Computed values

PET-OMat-S (machine-learned potential) run on Rh₂Au₃Zn₄ in P-3m1 finished: wavenumber of the lowest-lying optical phonon at the Brillouin zone centre (negative if imaginary) = 51.68 cm⁻¹
r2SCAN meta-GGA run on AuBi2As, (11-20) film, about 10 Å thick (on the ordered crystal's own axes), with Cu for the outermost Au (remark: doubtful) finished: DOS within ~0.2 eV of EF = 0.373 states/eV per atom
DFT (PBEsol) run on ordered Mg₀.₅Zn₀.₅Ga₂O₄ in R3m, neutral interstitial oxygen (Oᵢ), 28-atom supercell, elemental reference states finished: defect formation energy = 2.29 eV
PET-OMat-S (machine-learned potential) run on magnesium hafnate in R-3, neutral interstitial hafnium (Hfᵢ), 40-atom supercell, elemental reference states finished: defect formation energy = 5.91 eV
HSE06 hybrid DFT run on Cu8Si in I4/mmm, (100) surface, 11.3 Å film finished: WF = 4.25 eV
mBEEF run on eta2-AlCu in C2/m, Pd substituting for Al (next to 5 Al and 6 Cu), 1 in 15 (remark: doubtful: it includes the strain energy of another functional's geometry) finished: substitutional energy = -0.66 eV
BEEF-vdW run on Ge3Si2C in P3m1, neutral Ge-on-C antisite, 54-atom cell, from the pure elements (remark: doubtful: it includes the strain energy of another functional's geometry) finished: defect formation energy = -1.73 eV
DFT (PBEsol) run on Ta₂MoSi₂C₅ in P3m1, silicon-site aluminum (AlSi) (site 1 of 2), 1 out of 8 finished: DOS within ~0.4 eV of EF = 0.407 states/eV per atom
r2SCAN meta-GGA run on RbCa₂Cl₅ in Immm, neutral chlorine vacancy (VCl) (3-fold site), 32-atom supercell, elemental reference states finished: defect formation energy = 4.81 eV
r²SCAN+D3(BJ) run on layered hexagonal MgMoN₂, magnesium-site beryllium (BeMg), 1 out of 8 finished: substitutional energy = 1.67 eV
HSE06 hybrid DFT run on bismuth vanadate (100) in C2, 9.5 Å thick film finished: calculated electronic band gap = 3.90 eV
r2SCAN meta-GGA run on ordered In₀.₅Ga₀.₂₅Al₀.₂₅N in P-42m, neutral aluminum on the indium site (AlIn), 32-atom simulation cell finished: mean outward NN displacement Δr around the defect = -0.207 angstrom, maximum change in position of a host atom = 0.207 angstrom
GFN1-xTB (tight binding) run on ordered Ga₀.₂₅Al₀.₇₅P₀.₇₅Sb₀.₂₅ in R3m finished: stiffness matrix element C44 = 25.73 GPa, ν (Hill average) = 0.315, empirical Vickers hardness estimate = 4.523 GPa
HSE06 hybrid DFT run on RuIr3 in C2/m, In substituting for Ir (site 3 of 3), 1 in 24 finished: DOS within ~0.4 eV of EF = 0.647 states/eV per atom
optB88-vdW run on Ti₃Ni₃GeSi₂, thin (10-10)-oriented layer, thickness: approx. 10 Å, indexing: ordered cell, substitution: Pb for outermost Si finished: calculated electronic band gap = 0.00 eV
DFT (PBEsol) run on BaIrCu (100) in C2/m, 15.9 Å thick film finished: WF = 2.60 eV